H interstitial in 3:1:2 (In:Hf:Zn) amorphous In-Hf-Zn oxide, sample #1, 145 atoms by HISS + transition-state theory with r2SCAN prefactors (remark: a learned potential made the glass; the activation energy is too high, to judge by measurements on In-Ga-Zn oxides) → log10 defect diffusivity (cm²/s), 100 °C, EF at conduction band minimum, trapping at q = -1 -25.8, log10 defect diffusivity (cm²/s), 200 °C, EF at conduction band minimum, trapping at q = -1 -20.6, log10 defect diffusivity (cm²/s), 300 °C, EF at conduction band minimum, trapping at q = -1 -17.2, log10 defect diffusivity (cm²/s), 400 °C, EF at conduction band minimum, trapping at q = -1 -14.7